- Si2N2O (disilicon dinitride oxide) (space group Cmc2_1), phosphorus on the silicon site, spin-polarized, total moment 0 μB at charge state +1 and 1 μB at charge state 0: HSE06 hybrid DFT (remark: one charge is never the lowest (negative U); such energies were too low in their lab check) vertical photoionization energy for electron emission from charge state 0 4.05 eV, vertical luminescence energy for valence-band hole capture, initial defect charge 0 2.55 eV